First-principles data

tetragonal B2 Li1 N1 O2 (I-4m2, no. 119) by r2SCAN -> ρ<sub>calc</sub> 3.09 g cm⁻³, decomposition energy (negative if stable) 138 meV atom⁻¹, energy of cohesion 6.10 eV per atom
tetragonal CrHf<sub>2</sub>O<sub>6</sub> (chromium hafnium oxide) (P4<sub>2</sub>/mnm, no. 136) by PBE -> ρ<sub>calc</sub> 7.92 g cm⁻³, decomposition energy (negative if stable) 113 meV atom⁻¹, energy of cohesion 6.80 eV per atom, N(E<sub>F</sub>) 0.35 per eV per atom
trigonal LiMn<sub>2</sub>Zn<sub>2</sub>P<sub>3</sub> (lithium manganese zinc phosphide) (P3m1, no. 156) by r2SCAN+rVV10 -> ρ<sub>calc</sub> 4.03 g cm⁻³, energy of cohesion 3.30 eV per atom
orthorhombic As1 K1 Mn4 Te3 (Amm2, no. 38) by r2SCAN+rVV10 -> ρ<sub>calc</sub> 4.38 g cm⁻³, decomposition energy (negative if stable) 37 meV atom⁻¹, energy of cohesion 3.46 eV per atom
tetragonal VMoO<sub>5</sub> (vanadium molybdenum oxide) (P4/n, no. 85) by r2SCAN+U -> ρ<sub>calc</sub> 4.01 g cm⁻³, decomposition energy (negative if stable) -7 meV atom⁻¹
orthorhombic FeNbV<sub>2</sub>O<sub>8</sub> (iron niobium vanadium oxide) (Cmmm, no. 65) by r2SCAN+U -> ρ<sub>calc</sub> 5.00 g cm⁻³, decomposition energy (negative if stable) 29 meV atom⁻¹
alpha-PbF<sub>2</sub> by r2SCAN+rVV10 -> ρ<sub>calc</sub> 8.71 g cm⁻³, decomposition energy (negative if stable) -205 meV atom⁻¹, energy of cohesion 4.19 eV per atom; vs measured: density = 8240 kg/m³, or 8.24 g/cm³ (orthorhombic, 298 K), cohesive energy = 244.2 kcal/mol (PbCl2 type)
hexagonal ScZrTe<sub>2</sub> (scandium zirconium telluride) (P6<sub>3</sub>/mmc, no. 194) by r2SCAN -> ρ<sub>calc</sub> 6.57 g cm⁻³, energy of cohesion 4.71 eV per atom, N(E<sub>F</sub>) 0.59 per eV per atom
Cs2TlTaS4 (Cmc21) by r2SCAN+rVV10 -> ρ<sub>calc</sub> 4.87 g cm⁻³, decomposition energy (negative if stable) 32 meV atom⁻¹, energy of cohesion 4.33 eV per atom
TaVW4Ga2 (P-4m2) by r2SCAN -> ρ<sub>calc</sub> 15.03 g cm⁻³, energy of cohesion 6.35 eV per atom, N(E<sub>F</sub>) 0.32 per eV per atom
orthorhombic Ca<sub>2</sub>ZnF<sub>6</sub> (calcium zinc fluoride) (Ccce, no. 68) by r2SCAN -> ρ<sub>calc</sub> 3.73 g cm⁻³, decomposition energy (negative if stable) 14 meV atom⁻¹, energy of cohesion 4.89 eV per atom
orthorhombic Cl2 O2 U1 (Pnma, no. 62) by r2SCAN -> ρ<sub>calc</sub> 5.25 g cm⁻³, decomposition energy (negative if stable) -97 meV atom⁻¹, energy of cohesion 5.37 eV per atom; vs measured: density = 5.43 g/cm³
CeCo2Si2 (I4/mmm), no spin by r2SCAN -> ρ<sub>calc</sub> 6.98 g cm⁻³, energy of cohesion 5.23 eV per atom, N(E<sub>F</sub>) 0.96 per eV per atom
orthorhombic Ni1 O4 Se1 (Cmcm, no. 63) by PBE+U -> ρ<sub>calc</sub> 4.49 g cm⁻³; vs measured: density = 4.808 g/cm³ (NiSO4 type, 298 K, X-ray density, X-ray powder diffraction)
monoclinic Fe<sub>2</sub>O<sub>3</sub> (iron oxide) (C2/m, no. 12) by r2SCAN -> ρ<sub>calc</sub> 4.87 g cm⁻³, decomposition energy (negative if stable) 36 meV atom⁻¹, energy of cohesion 5.22 eV per atom; vs measured: Fe2O3 (R-3c): cohesive energy = 2404.3 kJ/mol (298.15 K, atomisation enthalpy at 298 K); Fe2O3 (hematite, R-3c): density = 5100 kg/m³
monoclinic O6 P2 Sr1 (C2, no. 5) by r2SCAN -> ρ<sub>calc</sub> 3.20 g cm⁻³, decomposition energy (negative if stable) 45 meV atom⁻¹, energy of cohesion 5.54 eV per atom; vs measured: O6 P2 Sr1 (amorphous): density = 3.2 g/cm³
orthorhombic NaCu<sub>2</sub>P (sodium copper phosphide) (Cmcm, no. 63) by PBEsol -> ρ<sub>calc</sub> 4.80 g cm⁻³, N(E<sub>F</sub>) 0.29 per eV per atom
Ga2Ru2PrB (P4/mmm) by PBE -> ρ<sub>calc</sub> 8.27 g cm⁻³, decomposition energy (negative if stable) -92 meV atom⁻¹, N(E<sub>F</sub>) 0.33 per eV per atom
CsHg2Se3 (C2) by r2SCAN+rVV10 -> ρ<sub>calc</sub> 6.49 g cm⁻³, decomposition energy (negative if stable) 53 meV atom⁻¹, energy of cohesion 2.28 eV per atom
RbLuO2 (R-3m) by r2SCAN -> ρ<sub>calc</sub> 7.42 g cm⁻³, decomposition energy (negative if stable) -107 meV atom⁻¹; vs measured: density = 7.6 g/cm³
hexagonal LiB (lithium boride) (P6<sub>3</sub>/mmc, no. 194) by r2SCAN -> ρ<sub>calc</sub> 1.36 g cm⁻³, energy of cohesion 4.09 eV per atom, N(E<sub>F</sub>) 0.17 per eV per atom
HP-Bi<sub>2</sub>O<sub>3</sub> (P31c, no. 159) by PBE -> ρ<sub>calc</sub> 9.17 g cm⁻³, energy of cohesion 4.03 eV per atom; vs measured: Bi2O3 (P21/c): cohesive energy = 1735.6 kJ/mol (298 K, standard enthalpy of atomisation); Bi2O3 (α (bismite), P21/c): density = 9.371 g/cm³ (298 K, X-ray density)
rhombohedral Cs4 F12 Fe2 K1 Li1 (R-3m, no. 166) by r2SCAN+U -> ρ<sub>calc</sub> 4.25 g cm⁻³, decomposition energy (negative if stable) -1 meV atom⁻¹
orthorhombic Nb-Re-Os compound NbReOs<sub>2</sub> (Cmcm, no. 63) by r2SCAN -> ρ<sub>calc</sub> 18.08 g cm⁻³, decomposition energy (negative if stable) 172 meV atom⁻¹, energy of cohesion 7.58 eV per atom, N(E<sub>F</sub>) 1.03 per eV per atom